Calculated properties

C₄H₁₁NO₂S (space group Pmn2₁), shear strain of +3.38% between the [100] and [001] directions by r²SCAN+D3(BJ)-ATM → effective mass of electrons 0.99 m_0